First-principles data

GeGaSbSe in P3m1 | BEEF-vdW | c33: 9.43 GPa | c44: 4.97 GPa | ν_H: 0.202
In₄NAs₂Bi in R3m | PBEsol | c33: 101.2 GPa | c44: 14.91 GPa | ν_H: 0.359 | polycrystalline longitudinal elastic wave velocity v_l: 3.437 km/s | polycrystalline transverse sound velocity: 1.613 km/s | θ_D from the mean sound velocity: 180.7 K
Zr₄CdAg in P4/mmm | PBEsol | c33: 138.3 GPa | c44: 56.11 GPa | polarization-averaged intraband plasma energy: 3.737 eV | ab-plane unscreened plasma frequency: 3.744 eV | free-carrier plasma energy in the c direction: 3.723 eV | (ρλ)_avg over directions: 14.17 10⁻¹⁶ Ω m²
CsRbS in R-3m | PBEsol | c33: 24.14 GPa | c44: 8.69 GPa | ν_H: 0.310 | polycrystalline longitudinal elastic wave velocity v_l: 2.743 km/s | polycrystalline transverse sound velocity: 1.440 km/s | θ_D from the mean sound velocity: 140.0 K
CuHf₂As₃ in P-4m2 | HSE06 | c33: 207.0 GPa | c44: 26.02 GPa | ν_H: 0.316 | polycrystalline longitudinal elastic wave velocity v_l: 4.411 km/s | polycrystalline transverse sound velocity: 2.287 km/s | θ_D from the mean sound velocity: 290.4 K
BaPtTe in I41md | PBEsol | c33: 136.3 GPa | c44: 17.95 GPa | ν_H: 0.340 | polycrystalline longitudinal elastic wave velocity v_l: 3.350 km/s | polycrystalline transverse sound velocity: 1.648 km/s | θ_D from the mean sound velocity: 181.2 K
CdSiN₂ in I-42d | PBEsol | c33: 229.3 GPa | c44: 130.9 GPa | ν_H: 0.292 | polycrystalline longitudinal elastic wave velocity v_l: 7.221 km/s | polycrystalline transverse sound velocity: 3.913 km/s | θ_D from the mean sound velocity: 571.6 K
TaHfMoS₆ in P3m1 | r2SCAN+D3(BJ) | c33: 47.05 GPa | c44: 11.05 GPa | ν_H: 0.257